{"formula": "amorphous HfO₂ with 6.7 OH/nm²", "case": "reaction OH* + BuCCH → C6H9* + H2O (BuCCH = 1-hexyne), 10 Pa gas pressure, 1.19 nm² cell", "xc": "transition-state theory on optB88-vdW//r2SCAN+rVV10", "remark": "r2SCAN+rVV10 missed its lab check on sticking probabilities; one patch of a glass that a learned potential made", "activation energy for reaction out of the adsorbed state from the Arrhenius equation at 250 °C [eV]": 1.02, "log10 of the surface reaction rate constant relative to the adsorbed state, k in s⁻¹, T = 250 °C": 2.5, "log10 of the backward rate constant (s⁻¹) at 250 °C": 10.8, "log10 of the reaction probability per impingement at T = 250 °C": -6.8}
{"formula": "bare Mo(110)", "case": "reaction Mo(cht)(CO)3 → Mo(cht)(CO)2* + CO* (Mo(cht)(CO)3 = tricarbonyl(cycloheptatriene)molybdenum) at a full inhibitor layer of bis(dimethylamino)dimethylsilane (bound by SiMe2(NMe2)2 → SiC6H17N2* + ½ H2; 2.0 per nm²), 1.54 nm² cell, gas at 10 Pa", "xc": "transition-state theory on optB88-vdW//r2SCAN+rVV10", "remark": "not checked against measurements; from a constrained structure, not a true saddle; the inhibitors move aside, over an unknown barrier; the rate leaves out the wait in a deeper state, so may be far too fast; the top may be a constrained point on the way into the layer; with estimated vibrations", "activation energy for reaction out of the adsorbed state from the Arrhenius equation at 250 °C [eV]": 0.95, "log10 of the surface reaction rate constant relative to the adsorbed state, k in s⁻¹, T = 250 °C": 1.5, "log10 of the backward rate constant (s⁻¹) at 250 °C": -14.7, "log10 of the reaction probability per impingement at T = 250 °C": -9.4}
{"formula": "beta-Si₃N₄", "sg": "P6₃/m, hexagonal", "case": "Ti interstitial (Tiᵢ), N↑ − N↓ equivalent to 2 μB at q = 0 and 1 μB at q = -1, higher-lying local minimum at q = -1", "xc": "DD-r2SCAN", "remark": "one charge is never the lowest (negative U)", "acceptor ionization energy (0/1−) [eV]": 6.30, "E_CBM - E(0/1−) [eV]": 0.65}
{"formula": "cubic Co", "sg": "Fm3̄m, cubic", "case": "suspended (100)-oriented film, 1.73 nm in thickness,, conduction along [011] at 300 K, 10 atomic planes thick", "xc": "r2SCAN on rescaled PBEsol geometries", "remark": "not checked against measurements", "width-normalised Sharvin conductance GSh/W [G₀/nm]": 28.1, "Sharvin conductance per unit area [×10¹⁵ S/m²]": 1.24, "ballistic conductance per area normalized to the bulk value": 0.952, "electrical conductivity normalized to the bulk value for the same constant relaxation time": 0.904, "percentage of ballistic conductance carried by majority-spin electrons [%]": 47}
{"formula": "amorphous SiO₂ with 4.1 OH groups/nm²", "case": "Mo atom (in Cl2MoO; bonded to O and 2 Cl, and to 2 O of the surface) of the adsorbed product of the step O-H* + O-MoOCl3* → (O)2MoOCl2* + HCl (earlier: MoOCl4 binds at O-H and loses Cl as HCl), adsorption density 0.69 nm⁻²", "xc": "r2SCAN+rVV10", "remark": "one small patch, and a learned potential made the glass; the surface is metastable, as it has a lower form; the product may have lower forms", "length of the Mo–O bond [Å]": 1.66, "distance from Mo to its nearest bonded Cl neighbour [Å]": 2.30, "d_max(Mo–Cl) [Å]": 2.37, "shortest Mo–O bond length to the surface [Å]": 1.86, "d_max(Mo–O) to the surface [Å]": 1.87, "height relative to the topmost heavy atom of the surface before adsorption [Å]": 0.0}
{"formula": "the gas-phase dissociation GaMe(SH) → GaMe + SH", "xc": "r2SCAN-D4//ωB97X-D3(BJ)", "remark": "not checked against measurements", "bond strength (BDE, 0 K) [eV]": 2.24}
{"formula": "amorphous In-Ga-Zn oxide (In:Ga:Zn = 1:1:2)", "case": "Zn atom (neighbours O at 1.90, 1.91 and 2.01 Å; nearest metal Ga at 2.84 Å; 1.97 Å from the defect) at an O vacancy (charge +1; the missing O was bonded to 1 Ga and 2 Zn; nearest metals Ga at 1.8 Å, Zn at 2.0 Å, Zn at 2.4 Å, Zn at 3.5 Å and Zn at 3.7 Å)", "xc": "DFT (r2SCAN)", "remark": "not checked against measurements; a learned potential made the glass; the isotropic part lacks core polarization; this form is never the stable one in HSE06", "a_iso(⁶⁷Zn) [MHz]": 72.8, "smallest-magnitude principal component of the zinc-67 hyperfine interaction [MHz]": 62.8, "principal ⁶⁷Zn hyperfine coupling constant of intermediate magnitude [MHz]": 70.2, "principal value of A(⁶⁷Zn) with the largest magnitude [MHz]": 85.4}
{"formula": "cubic Ir", "sg": "Fm3̄m, cubic", "case": "coherent twin interface on the (111) plane, in-plane biaxial strain of +2% (positive = tensile)", "xc": "DFT (r2SCAN)", "remark": "not checked against measurements", "fault energy per unit area [mJ/m²]": 176}
{"formula": "gaseous Ta(NtBu)(NMe2)", "case": "name: (tert-butylimido)(dimethylamido)tantalum", "xc": "PBE0-D3(BJ)//ωB97X-D3(BJ)", "remark": "not checked against measurements", "ionization energy without geometry relaxation [eV]": 5.96, "adiabatic ionization potential [eV]": 5.87, "vertical electron affinity [eV]": 0.40, "AEA [eV]": 0.58, "vertical detachment energy of the anion [eV]": 1.05}
{"formula": "dissociation of Al(Me-amd)Cl₂* to Al(Me-amd)Cl* and Cl* on Al/Rh-terminated RhAl(110)", "case": "Me-amd: N,N'-dimethylacetamidinate", "xc": "rev-vdW-DF2", "remark": "this method missed its lab check", "reaction barrier measured from the adsorbed reactant [eV]": 0.07, "transition-state energy relative to the gas-phase reactant [eV]": -1.75}
{"formula": "a free-standing (001) film of 5 cation layers cut from non-polar orthorhombic (Pbcn) Hf0.5Zr0.5O2", "case": "indexed on a 5.0 × 5.7 × 5.2 Å cell, Hf and Zr in alternate planes, bare", "xc": "r2SCAN+rVV10", "remark": "not checked against measurements", "layer-resolved ECoN averaged over both slab faces, cation layer 1 from the surface": 4.6, "layer-resolved ECoN averaged over both slab faces, cation layer 2 from the surface": 5.9, "layer-resolved ECoN averaged over both slab faces, cation layer 3 from the surface": 5.8}
{"formula": "Si at the fcc Cu Σ17(410)[001] symmetric tilt grain boundary", "case": "1 solute atom per 0.79 nm²", "xc": "DFT (r2SCAN)", "remark": "only its sign was checked against measurements", "Rice-Wang change in cleavage work per impurity atom (negative when embrittling), impurity at its minimum-energy site on either cleaved surface [eV]": -0.13, "ΔW_sep (solute at its lowest-energy fracture-surface site) [J/m2]": -0.03}
{"formula": "interstitial O in amorphous In-Ga-Zn oxide (In:Ga:Zn = 1:3:6)", "case": "at a site where it rests at charge 0 as a peroxide ion, with O bonded to Ga at 1.92 Å, Zn at 2.02 Å, and O bonded to Zn at 2.05 Å, Zn at 2.06 Å, In at 2.65 Å", "xc": "HSE06 (relaxed in HSE06)", "remark": "a learned potential made the glass; not checked against measurements, and a related check on crystals missed; one site in one model", "E_CBM - E(0/1−) [eV]": 0.88, "E_CBM - E(1−/2−) [eV]": 1.44, "E(0/2−) - E_VBM [eV]": 1.42, "acceptor ionization energy (0/1−) [eV]": 1.70, "E(1−/2−) - E_VBM [eV]": 1.14}
{"formula": "gas-phase reaction Rh(MeCp)(CO)2 → Rh(MeCp)(CO) + CO", "xc": "a collision-limit estimate on r2SCAN-D4//PBE0-D3(BJ)", "remark": "not checked against measurements; the program warned about an electronic state; a ground state's spin is unsure", "log10 of the upper limit to the high-pressure-limit rate constant (s⁻¹) at 200 °C": -9.4, "log10 of the upper limit to the high-pressure-limit rate constant (s⁻¹) at 300 °C": -4.7, "log10 of the upper limit to the high-pressure-limit rate constant (s⁻¹) at 400 °C": -1.3}
{"formula": "near-interfacial V_O defect with one H atom added, a-HfO₂ on a-InGa₃Zn₂O₈", "case": "a-InGa₃Zn₂O₈ side of interface 1, d = 0.7 Å", "xc": "hybrid DFT (HSE06)", "remark": "one site in one model; shallow levels aren't counted; the passivant doesn't stay bonded at the defect; its depth differs with its charge", "charge state stable throughout the band gap of amorphous InGa₃Zn₂O₈ [e]": 3}
{"formula": "diamond cubic Si", "sg": "Fd-3m", "case": "B on Si's site next to interstitial Mn, charge 0, spin 2, about Cs symmetry, nucleus: Si with 4 Si at 2.35 to 2.42 Å and 1 Mn at 2.81 Å, 2.81 Å from the atom with the most spin, mean of 2 alike", "xc": "DD-PBE0 on HSE06 geometries", "remark": "the isotropic part lacks core polarization", "²⁹Si isotropic hf coupling (Axx + Ayy + Azz)/3 [MHz]": -4.61, "²⁹Si anisotropic hyperfine parameter b (with A∥ = a + 2b) [MHz]": 0.28}
{"formula": "clean C54-TiSi₂(001)", "case": "tricarbonyl(1,3-cyclohexadiene)ruthenium adsorbed, 1.57 nm² supercell", "xc": "rev-vdW-DF2//r2SCAN+rVV10", "remark": "not checked against measurements; includes a rearrangement of the surface; the adsorbed molecule has a nearly broken bond; the slab has a lower form", "molecular E_ads, negative for exothermic adsorption [eV]": -2.98}
{"formula": "the gas-phase reaction NbI5 + H2O → NbI4(OH) + HI", "xc": "transition-state theory on r2SCAN-D4//PBE0-D3(BJ)", "remark": "not checked against measurements; the barrier from the reactants' complex may be much higher", "log10(k_obs/s⁻¹) under pseudo-first-order conditions, 100 Pa co-reactant, 200 °C": 0.9, "log10(k_obs/s⁻¹) under pseudo-first-order conditions, 100 Pa co-reactant, 300 °C": 1.2, "log10(k_obs/s⁻¹) under pseudo-first-order conditions, 100 Pa co-reactant, 400 °C": 1.4}
{"formula": "dissociative electron attachment to gas-phase AsHCl₂ yielding Cl⁻ and AsHCl", "xc": "r2SCAN-D4//ωB97X-D3(BJ)", "remark": "not checked against measurements", "thermodynamic energy threshold E_thr at 0 K [eV]": -0.41}
{"formula": "gas-phase reaction e + SiBr₂I₂ → SiBrI₂ + Br⁺ + 2e", "xc": "PBE0-D3(BJ)//ωB97X-D3(BJ)", "remark": "not checked against measurements", "thermodynamic energy threshold E_thr at 0 K [eV]": 15.31}
{"formula": "wurtzite GaN", "case": "B-vacancy pair (B_{Ga}–Va_{Ga}), total magnetization (μB): 2 for q = -1, 1 for q = -2", "xc": "HISS", "remark": "such barriers missed their lab check, and real ones can be far lower", "Marcus-theory energy barrier to electron capture, initial charge -1 [eV]": 0.39, "non-radiative hole-capture barrier by Marcus theory, starting from charge state -2 [eV]": 0.85}
{"formula": "interstitial O in amorphous Ga2O3", "case": "charge -1, with O bonded to Ga at 1.90 Å, Ga at 2.07 Å, Ga at 2.09 Å", "xc": "DFT (r2SCAN)", "remark": "a learned potential made the glass", "atoms-in-molecules (AIM) charge on that oxygen atom [e]": -1.06}
{"formula": "bare Ru(0001)", "case": "reaction Ta(NMe2)5 → Ta(NMe2)4* + NMe2* (Ta(NMe2)5 = pentakis(dimethylamido)tantalum) at a full inhibitor layer of (dimethylamino)trimethylsilane (bound by SiMe3(NMe2) → SiC5H14N* + ½ H2; 1.9 per nm²), 1.57 nm² cell", "xc": "optB88-vdW//r2SCAN+rVV10", "remark": "not checked against measurements; the inhibitors move aside, over an unknown barrier", "transition-state energy relative to the separated reactants [eV]": 1.63, "activation energy Ea referenced to the adsorbed state [eV]": 2.45, "ΔETS = ETS(with inhibitor) − ETS(without inhibitor), best site on each surface [eV]": 3.18}
{"formula": "B19 WIr", "sg": "Pmma, orthorhombic", "case": "r²SCAN meta-GGA geometry, axes labelled c, a, b from longest to shortest", "xc": "hybrid DFT (HSE06)", "product of bulk resistivity and electron mean free path for current along a, with constant mean free path [×10⁻¹⁶ Ω m²]": 7.13, "ρλ along the b axis at constant λ [×10⁻¹⁶ Ω m²]": 6.95, "product of bulk resistivity and electron mean free path for current along c, with constant mean free path [×10⁻¹⁶ Ω m²]": 9.85, "ρ×λ figure of merit (constant mean free path, from the isotropic average of the conductivity tensor) [×10⁻¹⁶ Ω m²]": 7.78}
{"formula": "AlN(10-10), with one OH on each top Al and one H on each top N, after replacing 1.1 OH per nm² by F", "case": "0.93 nm² surface cell", "xc": "HSE06//r2SCAN+rVV10", "remark": "the starting surface has a lower form", "Ev of the slab's upper half relative to E_vac [eV]": -7.76, "LUMO energy of the top half of the slab with respect to the vacuum level [eV]": -1.90}
{"formula": "fcc Au", "case": "vacancy (Va_{Au})", "xc": "RPBE", "remark": "the same calculation in PBEsol missed its lab check", "relaxation volume ΔV_rel [Å^3]": -6.7, "rate of change of formation energy with (111) in-plane biaxial tensile strain [meV/%]": 29, "formation energy change per unit tensile strain under [100] uniaxial stress [meV/%]": 4}
{"formula": "low-density amorphous structure of InGaZnO₄ at 5.24 grams per cubic centimetre", "case": "11 non-hydroxyl O atoms (those within 4 Å of the defect) at interstitial H (charge -1; as a hydroxyl; nearest metals Ga at 2.5 Å, Zn at 2.5 Å, In at 2.7 Å, Zn at 3.0 Å and In at 3.1 Å)", "xc": "DFT (r2SCAN)", "remark": "not checked against measurements; a learned potential made the glass; it may ionize in a larger cell; metals trap two of the electrons, and in HSE06 such forms are almost never as stable as charge +1; includes a lasting rearrangement of the glass; without the cell's charged background, about 0.2 eV higher per unit of positive charge", "mean initial-state ΔEB(O 1s) relative to the same atoms with no defect [eV]": -0.22}
{"formula": "cubic Dy₂O₃", "case": "O-site As (As_{O})", "xc": "DFT (r2SCAN)", "minimum As–Dy interatomic distance in charge state -1 [Å]": 2.54, "As displacement from the ideal lattice site, charge state -1 [Å]": 0.68}
{"formula": "hcp Mg", "case": "single-crystalline, specularity parameter p = 0, average over crystal orientations", "xc": "RPBE + a Boltzmann size-effect model", "thin-film resistivity at 295 K and 5 nm thickness [micro-ohm cm]": 12.5, "thin-film resistivity at 295 K and 10 nm thickness [micro-ohm cm]": 8.61, "thin-film resistivity at 295 K and 20 nm thickness [micro-ohm cm]": 6.41, "thin-film resistivity at 295 K and 50 nm thickness [micro-ohm cm]": 4.97}
{"formula": "aqueous oxidation of the Si-Si bond of Si(SiH3)(PH2)(OH)-SiH3 (a cluster model of silicon with phosphorus) by H2O2", "case": "3 additional explicit water molecules, 1 M etchant, stepwise oxidation", "xc": "r2SCAN-D4/SMD//B3LYP-D4", "remark": "this method missed its lab check; the change with temperature is unreliable", "decadic logarithm of the Eyring–Polanyi rate per bond in s⁻¹ at 80 °C with etchant at 1 mol dm⁻³": -3.0}
{"formula": "(Be, Sn)-codoped w-AlN with Be on 12.5% and Sn on 12.5% of cation sites", "case": "zero pressure, one Al₃₆Be₆Sn₆N₄₈ SQS", "xc": "r2SCAN+rVV10", "mean Born effective charge of nitrogen at right angles to the c axis [e]": -2.54, "average cc component of the Born effective charge tensor of N [e]": -2.71}
{"formula": "aqueous-phase attack of the HF₂⁻ ion that cleaves the Si–N bond of Si(OH)F₂-NHSiH₃ (a cluster representing silicon nitride)", "case": "extra explicit waters: 3, etchant: 1 M, mechanism: associative", "xc": "PBE0-D3(BJ)/SMD//B3LYP-D4", "remark": "this method missed its lab check; no saddle was found, so a constrained structure stands in for it; in ωB97M-V/SMD it lies below a neighboring minimum, so is no barrier from that side", "Gibbs free energy of TS3 (Si-N bond cleavage) relative to the separated reactants at 25 °C [kJ mol⁻¹]": -5.1}